DFT-HSE06 gives rhombohedral europium oxide fluoride a net magnetic moment of 2.0 μB/atom.
LDA+U predicts that CdFe3O4 (No. 166) has a net magnetic moment of 0.0 μB/atom.